Computed values

VPt3S4Se4 (#6), nanosheet, 2-layer slab by HSE06+D3 -> cleavage energy E_cl 0.36 J/m²
HfSn2S4Se2 (#12), nanosheet, 3-layer slab by rVV10 -> cleavage energy E_cl 0.38 J/m²
InGaSSe (#156), nanosheet, 2-layer slab by r2SCAN+D3(BJ) -> cleavage energy E_cl 0.27 J/m²
tetragonal H4NI, nanosheet, 2-layer slab by rVV10 -> cleavage energy E_cl 0.43 J/m²
NiCl2 (#186), nanosheet, 2-layer slab by r2SCAN+rVV10 -> cleavage energy E_cl 0.25 J/m²
PuBr3-type NdBr3, nanosheet, thickness 1 layer by rVV10 (remark: doubtful) -> cleavage energy E_cl 0.30 J/m²
1T-SnS2, nanosheet, 3-layer slab by r2SCAN+D3(BJ) -> cleavage energy E_cl 0.30 J/m²
Ga2TeSe (#156), nanosheet, thickness 1 layer by PET-OMat-S+D3(BJ) (machine-learned potential) -> cleavage energy E_cl 0.31 J/m²